Calculations on AuCrF3 in P4mm with r2SCAN+U yield a formation energy of -2.36 eV/atom.
Calculations on CuB2O4 in P42/mnm with r2SCAN+U yield a net magnetic moment of 0.00 μB/atom.